Relaxed structures from a DFT study of these cases:
- Al on Si's site with added H near the interface of nitrided SiO2 on the polar faces of 4H-SiC
- Al on Si's site near the interface of nitrided SiO2 on the polar faces of 4H-SiC

They can include metastable forms and reference structures, such as a clean host or a free molecule. Learned potentials proposed many of the starting structures, and made any amorphous part.

A periodic cell (AlC83H3N13O62Si121, net moment 1 μB), relaxed in r2SCAN:
283
Lattice="11.0972 0 0 -0.4268 11.089 0 -0.4669 -0.38 26.8402" pbc="T T T"
C 7.981 0.71 0.561
C 2.019 2.067 0.735
C 3.278 7.295 0.712
C 0.201 7.957 0.702
C 10.123 2.948 0.815
C 6.332 6.524 0.771
N 4.997 1.387 0.942
C 1.206 5.066 0.883
N 8.367 8.796 0.901
N 5.396 9.576 0.884
N 10.537 10.981 0.916
N 7.086 3.618 0.985
N 4.183 4.292 0.991
N 9.242 5.834 1.019
N 2.441 10.26 0.961
Si 9.724 1.145 1.33
Si 5.018 7.862 1.297
Si 1.986 8.56 1.349
Si 10.039 9.299 1.313
Si 7.096 10.017 1.271
Si 1.569 0.334 1.387
Si 6.673 1.913 1.368
Si 3.749 2.597 1.387
Si 0.756 3.34 1.45
Si 8.768 4.146 1.447
Si 2.934 5.521 1.448
Si 8.041 7.086 1.418
Si 4.13 10.769 1.383
Si 5.832 4.785 1.453
Si -0.167 6.259 1.483
C 9.678 1.146 3.234
C 4.983 7.782 3.213
C 1.983 8.507 3.246
C 10.117 9.251 3.226
C 7.121 10.04 3.2
C 1.57 0.39 3.275
C 6.702 1.867 3.259
C 3.702 2.6 3.283
C 0.737 3.343 3.316
C 8.821 4.099 3.312
C 5.844 4.838 3.318
C 2.871 5.57 3.315
C -0.129 6.299 3.332
C 7.971 7.068 3.291
C 4.132 10.745 3.269
Si 6.268 0.151 3.893
Si 3.277 0.881 3.923
Si 0.295 1.616 3.917
Si 8.4 2.364 3.905
Si 5.415 3.098 3.921
Si 2.444 3.835 3.945
Si 10.537 4.572 3.94
Si 7.546 5.339 3.933
Si 4.571 6.072 3.921
Si 1.581 6.795 3.924
Si 9.68 7.551 3.917
Si 6.689 8.308 3.87
Si 3.701 9.016 3.878
Si 0.714 9.751 3.896
Si 8.83 10.501 3.862
C 6.268 0.148 5.793
C 3.282 0.883 5.819
C 0.297 1.62 5.813
C 8.405 2.364 5.798
C 5.419 3.102 5.808
C 2.436 3.839 5.832
C 10.534 4.585 5.814
C 7.542 5.339 5.812
C 4.564 6.073 5.809
C 1.576 6.799 5.813
C 9.675 7.554 5.802
C 6.683 8.296 5.778
C 3.702 9.014 5.785
C 0.72 9.751 5.792
C 8.828 10.498 5.77
Si 9.688 1.128 6.415
Si 6.699 1.871 6.424
Si 8.818 4.101 6.414
Si 5.836 4.834 6.43
Si 2.86 5.567 6.436
Si -0.143 6.32 6.418
Si 7.965 7.065 6.421
Si 4.984 7.794 6.424
Si 1.998 8.522 6.429
Si 10.108 9.275 6.42
Si 7.12 10.011 6.412
Si 4.133 10.739 6.427
Si 1.579 0.384 6.458
Si 3.715 2.605 6.471
Si 0.72 3.353 6.455
C 1.576 0.328 8.327
C 9.693 1.127 8.303
C 6.713 1.865 8.312
C 3.773 2.618 8.339
C 0.661 3.414 8.319
C 8.791 4.113 8.29
C 5.831 4.845 8.318
C 2.858 5.562 8.323
C -0.155 6.347 8.298
C 7.963 7.066 8.316
C 4.984 7.786 8.318
C 2.006 8.508 8.326
C 10.099 9.278 8.315
C 7.122 10.005 8.309
C 4.14 10.73 8.325
Si -0.103 -0.096 8.944
Si 7.99 0.639 8.931
Si 5.002 1.374 8.941
Si 10.076 2.884 8.87
Si 7.1 3.604 8.922
Si 1.122 5.114 8.892
Si 9.245 5.831 8.922
Si 6.261 6.557 8.944
Si 0.282 8.055 8.939
Si 8.405 8.786 8.94
Al 1.986 2.129 9.048
Si 4.137 4.317 8.956
Si 3.281 7.279 8.953
Si 5.418 9.502 8.951
Si 2.425 10.233 8.955
C 9.986 2.881 10.735
C 8.004 0.631 10.829
C 5.044 1.33 10.843
C 7.076 3.601 10.82
C 1.123 5.211 10.771
C 9.246 5.829 10.835
C 6.267 6.544 10.848
C 8.419 8.79 10.843
C -0.087 -0.076 10.863
C 4.127 4.311 10.877
C 3.286 7.26 10.861
C 0.278 8.08 10.852
C 5.432 9.472 10.86
C 2.466 10.181 10.876
C 2.095 2.022 11.128
Si 9.711 1.149 11.418
Si 6.727 1.862 11.449
Si 0.336 3.72 11.417
Si 8.755 4.101 11.414
Si 7.971 7.069 11.443
Si 3.822 2.557 11.519
Si 5.835 4.827 11.485
Si 2.843 5.545 11.473
Si -0.157 6.386 11.469
Si 4.987 7.746 11.499
Si 2 8.473 11.495
Si 10.117 9.311 11.485
Si 7.131 10.003 11.462
Si 4.168 10.704 11.48
Si 1.644 0.283 11.559
C 1.4 2.68 12.335
C 9.77 1.178 13.299
C 6.748 1.868 13.325
C 8.836 4.066 13.328
C 7.992 7.067 13.314
C 3.837 2.559 13.434
C 5.905 4.821 13.406
C 2.821 5.465 13.386
C -0.142 6.325 13.42
C 4.975 7.698 13.428
C 1.989 8.434 13.39
C 10.13 9.316 13.405
C 7.143 10.006 13.356
C 4.183 10.677 13.382
C 1.661 0.292 13.566
Si 0.456 1.729 13.673
Si 2.33 3.65 13.667
Si 10.609 4.509 13.682
Si 8.457 2.353 13.926
Si 7.632 5.352 13.936
Si 8.841 10.562 13.948
Si 6.299 0.149 13.967
Si 5.511 3.107 14.041
Si 9.655 7.612 13.975
Si 6.699 8.266 13.988
Si 3.702 8.951 13.95
Si 3.4 0.839 14.055
Si 4.547 5.932 14.057
Si 1.577 6.693 14.084
Si 0.746 9.674 14.119
C 0.698 3.353 14.664
O 7.946 5.438 15.547
H 6.71 8.263 15.47
O 8.464 2.199 15.567
O 3.499 8.903 15.576
O 8.613 10.756 15.585
N 6.361 0.41 15.712
O 3.697 0.948 15.682
H 0.584 3.41 15.744
O 4.533 5.64 15.697
N 9.505 7.752 15.691
N 5.462 3.093 15.801
N 1.646 6.732 15.867
N 0.755 9.36 15.861
Si 7.983 0.767 16.207
Si 5.119 1.456 16.333
Si 2.154 8.373 16.313
Si 9.006 6.279 16.437
O 10.385 5.386 16.659
Si -0.611 8.73 16.733
Si 5.028 4.482 16.752
Si 0.624 6.201 17.188
O 6.116 5.189 17.733
O 0.024 7.616 17.743
O 7.973 0.883 17.787
O 3.925 3.901 17.835
O 8.272 6.705 17.782
O 2.611 8.329 17.839
O 4.963 1.508 17.95
O 9.774 9.646 17.86
Si 6.897 6.346 18.543
O 1.156 5.604 18.623
O 6.01 7.696 18.681
O 0.292 0.62 18.836
Si 4.017 2.567 18.77
O 2.542 1.939 18.953
Si 10.02 10.444 19.242
Si 7.642 0.387 19.284
O 2.076 10.371 19.344
O 6.04 10.35 19.314
Si 2.487 8.808 19.364
Si 1.742 0.697 19.563
Si 5.563 8.843 19.738
O 9.011 -0.261 19.806
O 7.431 5.812 19.964
Si 0.685 6.343 20.04
O 3.972 8.758 19.989
O 10.143 6.201 20.13
O 1.447 7.798 20.103
O 7.422 1.73 20.15
O 4.616 2.808 20.24
O -0.368 9.785 20.582
Si 8.805 5.514 20.773
O 8.925 3.887 20.876
O 6.253 8.459 21.14
O 1.454 0.826 21.166
Si 7.918 2.705 21.359
O 1.188 5.627 21.409
Si 5.122 2.614 21.761
Si 0.221 10.66 21.844
O 6.544 3.38 21.915
O 5.433 1.069 22.164
O 8.576 6.129 22.239
O 7.605 10.428 22.178
O 8.651 1.838 22.517
Si 6.614 9.207 22.511
O 10.535 0.059 22.772
O 3.981 3.118 22.771
O 1.261 9.893 22.821
Si 8.979 0.332 23.02
Si 1.288 5.774 23.015
O 5.309 9.803 23.247
Si 5.28 0.23 23.543
Si 7.728 6.606 23.509
O 2.34 6.919 23.454
O 7.337 8.159 23.458
O 1.829 4.369 23.572
O 6.395 5.702 23.679
O -0.104 6.125 23.745
O 3.72 0.217 23.882
Si 3.183 3.658 24.06
Si 2.034 10.354 24.18
O 8.634 0.014 24.587
O 4.583 7.316 24.695
O 6.146 0.857 24.781
O 4.2 4.677 24.796
Si 5.294 5.863 24.842
O 8.632 6.537 24.826
Si 2.986 7.519 24.803
O 2.569 9.054 24.951
O 1.503 0.133 25.14
O 2.649 2.527 25.086
Si 10.123 6.053 25.111
O -0.057 2.16 25.224
O 8.267 2.368 25.36
Si 7.603 0.865 25.528
O 9.978 4.47 25.473
Si 1.419 1.653 25.701
Si 9.731 2.913 25.838
O 2.526 6.697 26.133
O -0.291 7.152 26.131
O 6.126 5.874 26.22
H 0.786 4.688 26.634

A periodic cell (AlC83H3N13O62Si121, net moment 1 μB), relaxed in HSE06:
283
Lattice="11.0972 0 0 -0.4268 11.089 0 -0.4669 -0.38 26.8402" pbc="T T T"
C 7.985 0.706 0.563
C 2.026 2.067 0.735
C 3.283 7.297 0.709
C 0.199 7.951 0.695
C 10.125 2.945 0.822
C 6.33 6.524 0.767
C 1.208 5.065 0.888
N 8.367 8.794 0.911
N 5.399 9.573 0.896
N 10.54 10.977 0.923
N 5.001 1.383 0.952
N 7.089 3.614 0.993
N 4.187 4.29 0.999
N 9.241 5.831 1.029
N 2.445 10.256 0.968
Si 9.726 1.14 1.333
Si 5.02 7.861 1.309
Si 10.04 9.294 1.316
Si 7.098 10.014 1.279
Si 1.573 0.331 1.386
Si 6.677 1.908 1.372
Si 3.755 2.595 1.392
Si 0.761 3.338 1.45
Si 2.939 5.522 1.449
Si 8.04 7.084 1.423
Si 1.986 8.556 1.351
Si 4.133 10.765 1.392
Si 8.768 4.143 1.452
Si 5.835 4.784 1.456
Si -0.167 6.256 1.486
C 9.679 1.141 3.233
C 4.985 7.781 3.219
C 1.985 8.503 3.245
C 10.119 9.246 3.224
C 7.122 10.037 3.204
C 1.572 0.386 3.272
C 6.705 1.862 3.259
C 3.706 2.598 3.283
C 0.74 3.341 3.313
C 8.822 4.095 3.314
C 5.848 4.837 3.318
C 2.875 5.57 3.314
C -0.127 6.297 3.332
C 7.97 7.065 3.293
C 4.134 10.741 3.274
Si 6.269 0.148 3.896
Si 3.28 0.877 3.918
Si 0.295 1.612 3.908
Si 8.401 2.359 3.904
Si 5.422 3.097 3.913
Si 2.447 3.835 3.936
Si 10.538 4.57 3.932
Si 7.548 5.337 3.933
Si 4.575 6.07 3.921
Si 1.583 6.793 3.922
Si 9.681 7.547 3.916
Si 6.691 8.306 3.874
Si 3.701 9.013 3.881
Si 0.715 9.744 3.888
Si 8.832 10.494 3.86
C 6.268 0.145 5.794
C 3.282 0.882 5.81
C 0.295 1.616 5.798
C 8.406 2.358 5.794
C 5.43 3.102 5.796
C 2.439 3.839 5.818
C 10.533 4.584 5.801
C 7.546 5.336 5.809
C 4.572 6.071 5.805
C 1.58 6.797 5.809
C 9.676 7.548 5.798
C 6.685 8.292 5.779
C 3.702 9.011 5.786
C 0.718 9.739 5.779
C 8.828 10.488 5.764
Si 1.573 0.37 6.424
Si 9.685 1.117 6.401
Si 6.701 1.867 6.424
Si 3.727 2.609 6.437
Si 0.717 3.354 6.425
Si 8.82 4.096 6.405
Si 5.844 4.832 6.427
Si 2.868 5.568 6.423
Si -0.14 6.316 6.409
Si 7.969 7.06 6.419
Si 4.986 7.792 6.424
Si 2 8.519 6.43
Si 10.109 9.266 6.416
Si 7.121 10.007 6.412
Si 4.132 10.737 6.425
C 1.559 0.298 8.287
C 9.687 1.111 8.28
C 6.712 1.863 8.313
C 3.8 2.633 8.299
C 0.655 3.416 8.286
C 8.796 4.105 8.277
C 5.843 4.843 8.315
C 2.871 5.565 8.302
C -0.15 6.34 8.285
C 7.97 7.056 8.312
C 4.986 7.785 8.316
C 2.005 8.505 8.328
C 10.098 9.264 8.31
C 7.119 10.001 8.306
C 4.133 10.733 8.322
Si 10.066 2.86 8.842
Si -0.118 -0.109 8.931
Si 7.987 0.634 8.93
Si 4.998 1.379 8.938
Al 2.008 2.107 8.865
Si 7.113 3.602 8.927
Si 4.148 4.33 8.945
Si 1.14 5.122 8.866
Si 9.256 5.817 8.918
Si 6.268 6.556 8.941
Si 0.282 8.039 8.943
Si 8.403 8.777 8.936
Si 5.413 9.503 8.946
Si 3.283 7.279 8.954
Si 2.418 10.235 8.953
C 10.066 2.838 10.702
C 1.16 5.124 10.74
C -0.109 -0.1 10.845
C 7.988 0.632 10.83
C 4.995 1.363 10.841
C 7.129 3.598 10.824
C 9.268 5.805 10.824
C 6.275 6.546 10.84
C 8.413 8.78 10.833
C 5.414 9.483 10.85
C 2.042 2.069 10.913
C 4.148 4.33 10.863
C 3.28 7.27 10.863
C 0.278 8.025 10.855
C 2.425 10.226 10.874
Si 0.693 3.37 11.058
Si 9.709 1.138 11.424
Si 6.704 1.871 11.437
Si 8.851 4.069 11.411
Si 7.988 7.05 11.428
Si 1.585 0.363 11.535
Si 3.736 2.606 11.491
Si 5.866 4.824 11.476
Si 2.849 5.541 11.481
Si -0.126 6.29 11.465
Si 4.987 7.75 11.49
Si 1.986 8.491 11.485
Si 10.115 9.28 11.473
Si 7.119 9.999 11.45
Si 4.142 10.723 11.464
C 0.818 3.247 12.814
C 9.741 1.159 13.323
C 6.703 1.877 13.309
C 8.921 4.036 13.328
C 8.008 7.051 13.293
C 7.118 10.002 13.339
C 3.727 2.601 13.397
C 5.923 4.823 13.393
C 2.836 5.49 13.419
C -0.113 6.235 13.418
C 4.976 7.711 13.415
C 1.974 8.467 13.373
C 10.121 9.299 13.386
C 4.148 10.701 13.358
C 1.607 0.382 13.519
Si -0.368 4.38 13.823
Si 6.268 0.154 13.945
Si 0.375 1.793 13.866
Si 8.426 2.345 13.913
Si 2.258 3.721 13.861
Si 7.681 5.324 13.911
Si 9.684 7.57 13.949
Si 3.691 8.97 13.929
Si 8.812 10.542 13.94
Si 3.354 0.873 14.02
Si 5.454 3.12 14.004
Si 6.708 8.255 13.965
Si 4.566 5.95 14.052
Si 1.579 6.716 14.078
Si 0.726 9.716 14.079
C 0.737 3.297 15.088
H 6.727 8.249 15.445
O 7.985 5.43 15.522
O 3.66 0.965 15.641
O 8.415 2.188 15.552
O 3.49 8.925 15.551
O 8.566 10.738 15.573
N 6.319 0.411 15.687
O 4.553 5.657 15.691
N 9.523 7.754 15.662
N 5.405 3.099 15.763
N 0.743 9.404 15.82
N 1.639 6.775 15.857
Si 7.94 0.756 16.184
H 0.656 3.322 16.172
Si 5.079 1.463 16.298
Si 2.138 8.417 16.286
Si 9.011 6.296 16.422
Si 5.026 4.488 16.737
O 10.383 5.42 16.685
Si -0.611 8.754 16.698
Si 0.623 6.24 17.18
O 6.132 5.18 17.709
O 8.246 6.744 17.74
O 0.032 7.66 17.721
O 7.933 0.875 17.762
O 3.936 3.921 17.837
O 2.587 8.408 17.814
O 9.787 9.675 17.827
O 4.924 1.513 17.912
Si 6.896 6.346 18.52
O 1.163 5.643 18.61
O 5.992 7.679 18.685
O 0.289 0.642 18.816
Si 4.005 2.576 18.754
O 2.524 1.969 18.942
Si 10.022 10.463 19.214
Si 7.632 0.379 19.26
Si 2.475 8.843 19.348
O 6.037 10.339 19.297
O 2.077 10.407 19.369
Si 1.729 0.728 19.558
Si 5.549 8.839 19.726
O 9.006 -0.263 19.767
O 7.452 5.81 19.929
Si 0.688 6.368 20.028
O 3.959 8.766 19.964
O 7.421 1.718 20.131
O 10.15 6.201 20.123
O 1.438 7.827 20.081
O 4.61 2.782 20.227
O -0.371 9.821 20.564
O 8.926 3.877 20.848
Si 8.812 5.505 20.752
O 6.225 8.469 21.135
O 1.425 0.87 21.154
Si 7.916 2.699 21.331
O 1.192 5.663 21.401
Si 5.125 2.609 21.746
Si 0.213 10.693 21.828
O 6.544 3.38 21.879
O 5.444 1.075 22.173
O 8.571 6.103 22.223
O 7.623 10.417 22.16
O 8.637 1.836 22.498
Si 6.621 9.208 22.498
O 10.53 0.075 22.766
O 3.994 3.12 22.761
O 1.261 9.935 22.802
Si 8.973 0.335 23.006
Si 1.292 5.778 23.006
O 5.339 9.816 23.259
O 7.35 8.148 23.425
Si 5.294 0.236 23.549
O 1.843 4.368 23.533
Si 7.735 6.597 23.492
O 2.333 6.92 23.463
O 6.401 5.704 23.687
O -0.094 6.108 23.755
O 3.735 0.213 23.883
Si 3.19 3.664 24.041
Si 2.036 10.368 24.166
O 8.623 0.018 24.57
O 4.579 7.321 24.677
O 6.148 0.865 24.792
O 4.198 4.687 24.781
Si 5.29 5.872 24.838
O 8.643 6.538 24.806
Si 2.985 7.528 24.8
O 2.553 9.059 24.93
O 1.515 0.149 25.133
O 2.648 2.545 25.076
Si 10.126 6.05 25.113
O -0.047 2.175 25.235
O 8.28 2.363 25.367
Si 7.608 0.865 25.527
O 9.973 4.474 25.491
Si 1.429 1.665 25.699
Si 9.737 2.915 25.847
O 2.545 6.722 26.143
O -0.3 7.145 26.142
O 6.099 5.889 26.226
H 0.783 4.688 26.639

A periodic cell (AlC83H3N13O62Si121, charge -1), relaxed in HSE06:
283
Lattice="11.0972 0 0 -0.4268 11.089 0 -0.4669 -0.38 26.8402" pbc="T T T"
C 7.991 0.699 0.559
C 2.033 2.06 0.73
C 3.29 7.291 0.706
C 0.206 7.944 0.693
C 10.131 2.938 0.819
C 6.336 6.519 0.765
N 5.008 1.376 0.946
C 1.215 5.058 0.882
N 8.373 8.786 0.906
N 5.406 9.565 0.891
N 10.546 10.969 0.916
N 7.095 3.607 0.987
N 4.194 4.284 0.992
N 9.248 5.824 1.024
N 2.452 10.248 0.96
Si 9.733 1.132 1.333
Si 5.027 7.854 1.313
Si 10.046 9.287 1.316
Si 7.104 10.005 1.281
Si 1.579 0.323 1.385
Si 6.683 1.902 1.372
Si 3.762 2.588 1.391
Si 0.767 3.332 1.449
Si 2.946 5.515 1.447
Si 8.046 7.076 1.424
Si 1.994 8.549 1.351
Si 4.14 10.757 1.391
Si 8.774 4.136 1.454
Si 5.842 4.777 1.455
Si -0.161 6.25 1.486
C 9.686 1.133 3.228
C 4.993 7.773 3.217
C 1.994 8.494 3.239
C 10.125 9.237 3.219
C 7.13 10.029 3.201
C 1.58 0.378 3.264
C 6.714 1.854 3.254
C 3.715 2.59 3.275
C 0.747 3.333 3.307
C 8.83 4.088 3.311
C 5.857 4.831 3.312
C 2.883 5.563 3.308
C -0.12 6.289 3.328
C 7.978 7.057 3.291
C 4.142 10.733 3.268
Si 6.277 0.141 3.897
Si 3.287 0.87 3.915
Si 0.303 1.604 3.907
Si 8.409 2.352 3.906
Si 5.431 3.09 3.911
Si 2.455 3.827 3.935
Si 10.546 4.562 3.934
Si 7.556 5.329 3.936
Si 4.583 6.062 3.923
Si 1.591 6.785 3.924
Si 9.689 7.538 3.919
Si 6.699 8.298 3.878
Si 3.708 9.006 3.883
Si 0.722 9.734 3.885
Si 8.84 10.487 3.862
C 6.277 0.138 5.791
C 3.291 0.873 5.798
C 0.303 1.606 5.788
C 8.416 2.351 5.791
C 5.443 3.095 5.784
C 2.449 3.831 5.808
C 10.542 4.574 5.797
C 7.556 5.327 5.809
C 4.579 6.062 5.803
C 1.587 6.787 5.806
C 9.684 7.538 5.798
C 6.693 8.284 5.779
C 3.709 9.003 5.783
C 0.725 9.725 5.766
C 8.837 10.48 5.761
Si 1.58 0.357 6.418
Si 9.696 1.111 6.405
Si 6.71 1.862 6.426
Si 3.74 2.602 6.433
Si 0.728 3.342 6.43
Si 8.833 4.087 6.414
Si 5.853 4.823 6.431
Si 2.874 5.556 6.428
Si -0.131 6.304 6.417
Si 7.977 7.051 6.426
Si 4.992 7.783 6.427
Si 2.005 8.509 6.432
Si 10.118 9.257 6.419
Si 7.129 10 6.415
Si 4.138 10.731 6.425
C 1.565 0.279 8.257
C 9.697 1.106 8.278
C 6.723 1.858 8.311
C 3.817 2.627 8.271
C 0.674 3.398 8.273
C 8.811 4.095 8.282
C 5.853 4.835 8.315
C 2.877 5.555 8.3
C -0.14 6.325 8.29
C 7.978 7.048 8.315
C 4.992 7.778 8.315
C 2.011 8.494 8.325
C 10.105 9.255 8.309
C 7.126 9.995 8.306
C 4.139 10.728 8.316
Si -0.105 -0.112 8.927
Si 7.998 0.632 8.933
Si 5.002 1.378 8.934
Al 2.037 2.076 8.883
Si 10.094 2.854 8.859
Si 7.126 3.596 8.934
Si 4.152 4.316 8.942
Si 1.148 5.094 8.882
Si 9.266 5.807 8.93
Si 6.273 6.549 8.944
Si 0.288 8.027 8.949
Si 8.41 8.771 8.939
Si 5.416 9.499 8.947
Si 2.418 10.23 8.948
Si 3.286 7.268 8.956
C 10.088 2.836 10.713
C 1.165 5.105 10.749
C -0.105 -0.099 10.839
C 7.991 0.633 10.831
C 4.998 1.365 10.836
C 2.054 2.057 10.831
C 7.139 3.598 10.83
C 9.271 5.802 10.833
C 6.275 6.545 10.841
C 8.414 8.78 10.833
C 5.414 9.483 10.848
C 4.148 4.325 10.858
C 3.28 7.267 10.864
C 0.279 8.017 10.861
C 2.423 10.223 10.868
Si 0.747 3.32 11.143
Si 9.715 1.145 11.426
Si 6.7 1.872 11.435
Si 8.87 4.062 11.431
Si 7.991 7.048 11.431
Si 7.12 10.002 11.448
Si 1.597 0.403 11.505
Si 3.696 2.592 11.467
Si 5.862 4.819 11.474
Si 2.844 5.535 11.481
Si -0.118 6.272 11.482
Si 4.985 7.751 11.488
Si 1.985 8.495 11.482
Si 10.12 9.284 11.47
Si 4.137 10.728 11.454
C 0.72 3.344 12.873
C 9.727 1.174 13.33
C 6.685 1.887 13.309
C 7.998 7.061 13.298
C 7.109 10.012 13.337
C 3.694 2.618 13.387
C 8.9 4.054 13.355
C 5.905 4.833 13.393
C 2.822 5.503 13.427
C -0.132 6.256 13.443
C 4.967 7.722 13.414
C 1.964 8.485 13.374
C 10.111 9.315 13.385
C 4.134 10.714 13.352
C 1.588 0.415 13.51
Si 6.253 0.164 13.936
Si 0.359 1.845 13.889
Si 8.408 2.36 13.916
Si 2.207 3.737 13.881
Si -0.379 4.387 13.9
Si 7.663 5.334 13.916
Si 9.678 7.586 13.949
Si 3.681 8.984 13.923
Si 8.803 10.559 13.935
Si 3.332 0.893 14.007
Si 5.422 3.129 13.988
Si 4.549 5.961 14.048
Si 6.698 8.267 13.961
Si 1.564 6.732 14.075
Si 0.716 9.748 14.066
C 0.73 3.304 15.186
H 6.715 8.263 15.442
O 7.956 5.459 15.533
O 3.484 8.937 15.549
O 3.645 0.97 15.635
O 8.392 2.193 15.559
O 8.551 10.741 15.574
N 6.303 0.414 15.684
O 4.551 5.673 15.694
N 9.508 7.778 15.667
N 5.386 3.106 15.757
N 0.734 9.426 15.816
N 1.628 6.795 15.862
Si 7.923 0.759 16.176
Si 5.062 1.469 16.284
H 0.717 3.272 16.274
Si 2.126 8.438 16.277
Si 8.99 6.323 16.422
Si 5.016 4.495 16.727
O 10.356 5.447 16.707
Si -0.616 8.773 16.692
Si 0.608 6.261 17.172
O 6.121 5.178 17.714
O 8.226 6.769 17.747
O 0.026 7.684 17.725
O 7.919 0.869 17.759
O 3.931 3.932 17.84
O 2.577 8.441 17.81
O 9.78 9.692 17.828
O 4.91 1.517 17.905
Si 6.882 6.347 18.517
O 1.154 5.661 18.606
Si 4.003 2.584 18.746
O 5.969 7.674 18.697
O 0.285 0.658 18.823
O 2.519 1.988 18.957
Si 10.016 10.477 19.211
Si 7.626 0.382 19.255
Si 2.465 8.859 19.345
O 6.035 10.337 19.311
O 2.072 10.425 19.39
Si 1.723 0.746 19.565
Si 5.536 8.84 19.732
O 9.005 -0.243 19.773
O 7.444 5.81 19.928
Si 0.681 6.382 20.018
O 3.947 8.778 19.971
O 7.412 1.723 20.127
O 10.142 6.211 20.123
O 1.431 7.841 20.083
O 4.615 2.782 20.222
O -0.378 9.832 20.563
Si 8.806 5.509 20.745
O 8.923 3.88 20.847
O 6.208 8.465 21.144
O 1.412 0.886 21.162
Si 7.914 2.7 21.326
O 1.186 5.673 21.392
Si 5.127 2.607 21.738
Si 0.208 10.699 21.826
O 6.545 3.38 21.881
O 5.448 1.074 22.171
O 8.569 6.104 22.219
O 7.622 10.409 22.157
O 8.636 1.831 22.489
Si 6.617 9.204 22.501
O 10.527 0.069 22.773
O 3.995 3.114 22.755
O 1.262 9.939 22.795
Si 8.969 0.331 23.003
Si 1.289 5.78 22.996
O 5.341 9.819 23.267
O 7.346 8.144 23.428
Si 5.296 0.241 23.55
O 1.846 4.369 23.516
Si 7.736 6.593 23.491
O 2.327 6.922 23.458
O 6.404 5.697 23.685
O -0.096 6.102 23.751
O 3.735 0.218 23.875
Si 3.189 3.662 24.032
Si 2.038 10.37 24.158
O 8.615 0.013 24.565
O 4.58 7.317 24.656
O 6.148 0.871 24.792
O 4.197 4.685 24.77
Si 5.29 5.869 24.833
O 8.646 6.535 24.803
Si 2.988 7.528 24.793
O 2.561 9.06 24.917
O 1.518 0.147 25.126
O 2.644 2.545 25.066
Si 10.128 6.044 25.113
O -0.045 2.17 25.23
O 8.285 2.357 25.362
Si 7.609 0.862 25.53
O 9.975 4.467 25.482
Si 1.431 1.662 25.698
Si 9.74 2.909 25.848
O 2.556 6.722 26.137
O -0.294 7.138 26.137
O 6.096 5.891 26.22
H 0.789 4.682 26.633
